DFT results

reidite (ZrSiO₄), holes by HSE06+SOC -> Seebeck coefficient at 600 K (doping 1e+18 per cm³) 798 μV/K, Seebeck coefficient at 600 K (doping 1e+19 per cm³) 600 μV/K, Seebeck coefficient at 600 K (doping 1e+20 per cm³) 403 μV/K, Seebeck coefficient at 600 K (doping 1e+21 per cm³) 212 μV/K
Nb₂Sr₄O₉ in P6₃/m, holes by HSE06+SOC -> Seebeck coefficient at 600 K (doping 1e+18 per cm³) 795 μV/K, Seebeck coefficient at 600 K (doping 1e+19 per cm³) 597 μV/K, Seebeck coefficient at 600 K (doping 1e+20 per cm³) 398 μV/K, Seebeck coefficient at 600 K (doping 1e+21 per cm³) 198 μV/K
wurtz-kesterite SnCdAg₂S₄, holes by r2SCAN+SOC (remark: The undoped crystal's own electrons and holes change the coefficient by 10 μV/K or more up to 10¹⁸ per cm³ at 900 K, and the second set's often at heavier doping and lower temperature too. Those values hang on the gap, and on giving electrons and holes the same relaxation time. r2SCAN usually makes a gap too narrow. HSE06 gives these bands a gap of 1.59 eV) -> Seebeck coefficient at 600 K (doping 1e+18 per cm³) 688 μV/K, Seebeck coefficient at 600 K (doping 1e+19 per cm³) 490 μV/K, Seebeck coefficient at 600 K (doping 1e+20 per cm³) 297 μV/K, Seebeck coefficient at 600 K (doping 1e+21 per cm³) 126 μV/K
Mo₃Al₂O₁₂ in Pbcn, CB electrons by HSE (remark: The electrons are so heavy that they may hop rather than move in bands, which the calculation assumes) -> Seebeck coefficient at 600 K (doping 1e+18 per cm³) -806 μV/K, Seebeck coefficient at 600 K (doping 1e+19 per cm³) -607 μV/K, Seebeck coefficient at 600 K (doping 1e+20 per cm³) -409 μV/K, Seebeck coefficient at 600 K (doping 1e+21 per cm³) -212 μV/K
MoS2 in P-6m2, holes by HSE06+SOC -> Seebeck coefficient at 600 K (doping 1e+18 per cm³) 580 μV/K, Seebeck coefficient at 600 K (doping 1e+19 per cm³) 383 μV/K, Seebeck coefficient at 600 K (doping 1e+20 per cm³) 196 μV/K, Seebeck coefficient at 600 K (doping 1e+21 per cm³) 84 μV/K
spinel In₂HgS₄, holes by HSE06+SOC -> Seebeck coefficient at 600 K (doping 1e+18 per cm³) 765 μV/K, Seebeck coefficient at 600 K (doping 1e+19 per cm³) 566 μV/K, Seebeck coefficient at 600 K (doping 1e+20 per cm³) 368 μV/K, Seebeck coefficient at 600 K (doping 1e+21 per cm³) 171 μV/K
ZnZrS₃O₁₂ in R3c, holes by r2SCAN+SOC (remark: The holes are so heavy that they may hop rather than move in bands, which the calculation assumes) -> Seebeck coefficient at 600 K (doping 1e+18 per cm³) 790 μV/K, Seebeck coefficient at 600 K (doping 1e+19 per cm³) 592 μV/K, Seebeck coefficient at 600 K (doping 1e+20 per cm³) 393 μV/K, Seebeck coefficient at 600 K (doping 1e+21 per cm³) 192 μV/K
Zn₂Ba₂P₂O in C2/m, holes by r2SCAN+SOC (remark: The undoped crystal's own electrons and holes change the coefficient by 10 μV/K or more up to 10¹⁸ per cm³ at 900 K, and the second set's often at heavier doping and lower temperature too. Those values hang on the gap, and on giving electrons and holes the same relaxation time. r2SCAN usually makes a gap too narrow. HSE06 gives these bands a gap of 1.61 eV) -> Seebeck coefficient at 600 K (doping 1e+18 per cm³) 684 μV/K, Seebeck coefficient at 600 K (doping 1e+19 per cm³) 487 μV/K, Seebeck coefficient at 600 K (doping 1e+20 per cm³) 299 μV/K, Seebeck coefficient at 600 K (doping 1e+21 per cm³) 124 μV/K
ordered PtSe₀.₂₅S₀.₇₅ in P-4m2, holes by r2SCAN+SOC (remark: The undoped crystal's own electrons and holes change the coefficient by 10 μV/K or more up to 10¹⁸ per cm³ at 600 K and up to 10¹⁹ at 900 K, and the second set's often at heavier doping and lower temperature too. Those values hang on the gap, and on giving electrons and holes the same relaxation time. r2SCAN usually makes a gap too narrow. HSE06 gives these bands a gap of 1.44 eV) -> Seebeck coefficient at 600 K (doping 1e+18 per cm³) 422 μV/K, Seebeck coefficient at 600 K (doping 1e+19 per cm³) 474 μV/K, Seebeck coefficient at 600 K (doping 1e+20 per cm³) 297 μV/K, Seebeck coefficient at 600 K (doping 1e+21 per cm³) 154 μV/K
AlCdSbSe in R3m, CB electrons by HSE06+SOC -> Seebeck coefficient at 600 K (doping 1e+18 per cm³) -332 μV/K, Seebeck coefficient at 600 K (doping 1e+19 per cm³) -153 μV/K, Seebeck coefficient at 600 K (doping 1e+20 per cm³) -48 μV/K
AuGa5Te8 in C2, holes by r2SCAN+SOC (remark: The undoped crystal's own electrons and holes change the coefficient by 10 μV/K or more up to 10¹⁸ per cm³ at 300 K, up to 10¹⁹ at 600 K and up to 10²⁰ at 900 K, and the second set's often at heavier doping and lower temperature too. Those values, of which some even have their sign reversed, hang on the gap, and on giving electrons and holes the same relaxation time. r2SCAN usually makes a gap too narrow. HSE06 gives these bands a gap of 0.44 eV) -> Seebeck coefficient at 600 K (doping 1e+18 per cm³) -74 μV/K, Seebeck coefficient at 600 K (doping 1e+19 per cm³) 122 μV/K, Seebeck coefficient at 600 K (doping 1e+20 per cm³) 194 μV/K, Seebeck coefficient at 600 K (doping 1e+21 per cm³) 55 μV/K
InMg₂AgSe₄ in Cm, holes by HSE06+SOC -> Seebeck coefficient at 600 K (doping 1e+18 per cm³) 643 μV/K, Seebeck coefficient at 600 K (doping 1e+19 per cm³) 445 μV/K, Seebeck coefficient at 600 K (doping 1e+20 per cm³) 248 μV/K, Seebeck coefficient at 600 K (doping 1e+21 per cm³) 68 μV/K
2H-SnS₂, holes by r2SCAN+SOC -> Seebeck coefficient at 600 K (doping 1e+18 per cm³) 774 μV/K, Seebeck coefficient at 600 K (doping 1e+19 per cm³) 576 μV/K, Seebeck coefficient at 600 K (doping 1e+20 per cm³) 379 μV/K, Seebeck coefficient at 600 K (doping 1e+21 per cm³) 198 μV/K
δ-Y₂S₃, holes by r2SCAN+SOC -> Seebeck coefficient at 600 K (doping 1e+18 per cm³) 586 μV/K, Seebeck coefficient at 600 K (doping 1e+19 per cm³) 388 μV/K, Seebeck coefficient at 600 K (doping 1e+20 per cm³) 199 μV/K, Seebeck coefficient at 600 K (doping 1e+21 per cm³) 71 μV/K
Ca₂Sr₃Si₂N₆ in C2/c, CB electrons by HSE06+SOC -> Seebeck coefficient at 600 K (doping 1e+18 per cm³) -479 μV/K, Seebeck coefficient at 600 K (doping 1e+19 per cm³) -284 μV/K, Seebeck coefficient at 600 K (doping 1e+20 per cm³) -115 μV/K
Li2MoO4 in R-3, electrons by r2SCAN+SOC (remark: The electrons are so heavy that they may hop rather than move in bands, which the calculation assumes) -> Seebeck coefficient at 600 K (doping 1e+18 per cm³) -871 μV/K, Seebeck coefficient at 600 K (doping 1e+19 per cm³) -672 μV/K, Seebeck coefficient at 600 K (doping 1e+20 per cm³) -474 μV/K, Seebeck coefficient at 600 K (doping 1e+21 per cm³) -277 μV/K
GePO₄F in Pnma, holes by r2SCAN+SOC -> Seebeck coefficient at 600 K (doping 1e+18 per cm³) 797 μV/K, Seebeck coefficient at 600 K (doping 1e+19 per cm³) 598 μV/K, Seebeck coefficient at 600 K (doping 1e+20 per cm³) 400 μV/K, Seebeck coefficient at 600 K (doping 1e+21 per cm³) 200 μV/K
argyrodite Li₆O₅PBr, CB electrons by HSE06+SOC -> Seebeck coefficient at 600 K (doping 1e+18 per cm³) -505 μV/K, Seebeck coefficient at 600 K (doping 1e+19 per cm³) -309 μV/K, Seebeck coefficient at 600 K (doping 1e+20 per cm³) -132 μV/K
CaKCl₃ in Pm-3m, holes by HSE06+SOC -> Seebeck coefficient at 600 K (doping 1e+18 per cm³) 796 μV/K, Seebeck coefficient at 600 K (doping 1e+19 per cm³) 598 μV/K, Seebeck coefficient at 600 K (doping 1e+20 per cm³) 400 μV/K, Seebeck coefficient at 600 K (doping 1e+21 per cm³) 204 μV/K
zeta-V₂O₅ in C2/m, holes by HSE06+SOC (remark: The holes are so heavy that they may hop rather than move in bands, which the calculation assumes) -> Seebeck coefficient at 600 K (doping 1e+18 per cm³) 752 μV/K, Seebeck coefficient at 600 K (doping 1e+19 per cm³) 553 μV/K, Seebeck coefficient at 600 K (doping 1e+20 per cm³) 354 μV/K, Seebeck coefficient at 600 K (doping 1e+21 per cm³) 149 μV/K
columbite-type Nb₂MgO₆, CB electrons by r2SCAN+SOC (remark: The electrons are so heavy that they may hop rather than move in bands, which the calculation assumes) -> Seebeck coefficient at 600 K (doping 1e+18 per cm³) -831 μV/K, Seebeck coefficient at 600 K (doping 1e+19 per cm³) -632 μV/K, Seebeck coefficient at 600 K (doping 1e+20 per cm³) -434 μV/K, Seebeck coefficient at 600 K (doping 1e+21 per cm³) -237 μV/K
Be2Sn2As3P in C2, holes by r2SCAN+SOC (remark: The undoped crystal's own electrons and holes change the coefficient by 10 μV/K or more up to 10¹⁸ per cm³ at 900 K, and the second set's often at heavier doping and lower temperature too. Those values hang on the gap, and on giving electrons and holes the same relaxation time. r2SCAN usually makes a gap too narrow. HSE06 gives these bands a gap of 1.26 eV) -> Seebeck coefficient at 600 K (doping 1e+18 per cm³) 527 μV/K, Seebeck coefficient at 600 K (doping 1e+19 per cm³) 336 μV/K, Seebeck coefficient at 600 K (doping 1e+20 per cm³) 174 μV/K, Seebeck coefficient at 600 K (doping 1e+21 per cm³) 69 μV/K
NH₄BPO₄F in P2₁3, CB electrons by r2SCAN+SOC -> Seebeck coefficient at 600 K (doping 1e+18 per cm³) -509 μV/K, Seebeck coefficient at 600 K (doping 1e+19 per cm³) -312 μV/K, Seebeck coefficient at 600 K (doping 1e+20 per cm³) -136 μV/K
In₂TeSe₄ in I4/m, CB electrons by r2SCAN+SOC -> Seebeck coefficient at 600 K (doping 1e+18 per cm³) -526 μV/K, Seebeck coefficient at 600 K (doping 1e+19 per cm³) -330 μV/K, Seebeck coefficient at 600 K (doping 1e+20 per cm³) -154 μV/K, Seebeck coefficient at 600 K (doping 1e+21 per cm³) -77 μV/K
YCuSnSeS2 in Cmcm, holes by r2SCAN+SOC (remark: The undoped crystal's own electrons and holes change the coefficient by 10 μV/K or more up to 10¹⁸ per cm³ at 900 K, and the second set's often at heavier doping and lower temperature too. Those values hang on the gap, and on giving electrons and holes the same relaxation time. r2SCAN usually makes a gap too narrow. HSE06 gives these bands a gap of 1.69 eV) -> Seebeck coefficient at 600 K (doping 1e+18 per cm³) 708 μV/K, Seebeck coefficient at 600 K (doping 1e+19 per cm³) 510 μV/K, Seebeck coefficient at 600 K (doping 1e+20 per cm³) 312 μV/K, Seebeck coefficient at 600 K (doping 1e+21 per cm³) 118 μV/K
GaCuSe₂ in P3m1, holes by r2SCAN+SOC (remark: The undoped crystal's own electrons and holes change the coefficient by 10 μV/K or more up to 10²⁰ per cm³ at 300 K, up to 10²¹ at 600 K and up to 10²¹ at 900 K, and the second set's often at heavier doping and lower temperature too. Those values, of which some even have their sign reversed, hang on the overlap, and on giving electrons and holes the same relaxation time. r2SCAN can close a real gap. HSE06 gives these bands no gap) -> Seebeck coefficient at 600 K (doping 1e+18 per cm³) -22 μV/K, Seebeck coefficient at 600 K (doping 1e+19 per cm³) -21 μV/K, Seebeck coefficient at 600 K (doping 1e+20 per cm³) -11 μV/K, Seebeck coefficient at 600 K (doping 1e+21 per cm³) 61 μV/K
SnTiF₆ in C2/c, CB electrons by HSE06+SOC (remark: The electrons are so heavy that they may hop rather than move in bands, which the calculation assumes) -> Seebeck coefficient at 600 K (doping 1e+18 per cm³) -854 μV/K, Seebeck coefficient at 600 K (doping 1e+19 per cm³) -656 μV/K, Seebeck coefficient at 600 K (doping 1e+20 per cm³) -458 μV/K, Seebeck coefficient at 600 K (doping 1e+21 per cm³) -262 μV/K
GaAl₂P₃O₁₂ in C2, CB electrons by HSE06+SOC -> Seebeck coefficient at 600 K (doping 1e+18 per cm³) -513 μV/K, Seebeck coefficient at 600 K (doping 1e+19 per cm³) -317 μV/K, Seebeck coefficient at 600 K (doping 1e+20 per cm³) -138 μV/K
VLiCs₂S₄ in Fddd, CB electrons by r2SCAN+SOC -> Seebeck coefficient at 600 K (doping 1e+18 per cm³) -670 μV/K, Seebeck coefficient at 600 K (doping 1e+19 per cm³) -472 μV/K, Seebeck coefficient at 600 K (doping 1e+20 per cm³) -279 μV/K, Seebeck coefficient at 600 K (doping 1e+21 per cm³) -123 μV/K
ordered SrTe₀.₈S₀.₂ in I4/mmm, holes by r2SCAN+SOC -> Seebeck coefficient at 600 K (doping 1e+18 per cm³) 520 μV/K, Seebeck coefficient at 600 K (doping 1e+19 per cm³) 325 μV/K, Seebeck coefficient at 600 K (doping 1e+20 per cm³) 154 μV/K, Seebeck coefficient at 600 K (doping 1e+21 per cm³) 55 μV/K
Ta₂InBiO₈ in P-1, CB electrons by HSE06+SOC -> Seebeck coefficient at 600 K (doping 1e+18 per cm³) -744 μV/K, Seebeck coefficient at 600 K (doping 1e+19 per cm³) -546 μV/K, Seebeck coefficient at 600 K (doping 1e+20 per cm³) -348 μV/K, Seebeck coefficient at 600 K (doping 1e+21 per cm³) -148 μV/K
tetragonal InTe in I4/mcm, holes by r2SCAN+SOC (remark: The undoped crystal's own electrons and holes change the coefficient by 10 μV/K or more up to 10¹⁹ per cm³ at 300 K, up to 10²⁰ at 600 K and up to 10²⁰ at 900 K, and the second set's often at heavier doping and lower temperature too. Those values, of which some even have their sign reversed, hang on the overlap, and on giving electrons and holes the same relaxation time. r2SCAN can close a real gap. HSE06 gives these bands a gap of 0.15 eV) -> Seebeck coefficient at 600 K (doping 1e+18 per cm³) -63 μV/K, Seebeck coefficient at 600 K (doping 1e+19 per cm³) -41 μV/K, Seebeck coefficient at 600 K (doping 1e+20 per cm³) 75 μV/K